Calculated properties

Q: What does r2SCAN give for a Ga atom (bonded to 4 O; to 5 O without the defect; 3.14 Å from the defect) at an O vacancy holding one H (charge -1; as H on metal; the missing O was bonded to 1 In and 2 Zn; nearest metals Zn at 1.2 Å, In at 1.9 Å, Zn at 2.1 Å, Ga at 3.1 Å and Zn at 3.7 Å) in a-InGaZnO4 at a low density of 5.53 g/cm³ (remark: not checked against measurements; a learned potential made the glass; metals trap two of the electrons, and in HSE06 such forms are almost never as stable as charge +1; includes a lasting rearrangement of the glass; without the cell's charged background, about 0.2 eV higher per unit of positive charge; with the core hole its sign may differ)?
A: The initial-state Ga 1s binding-energy shift (relative to its element's mean in the defect-free film) is 0.37 eV and the initial-state Ga 1s binding-energy shift (relative to the same atom without the defect) is -0.07 eV.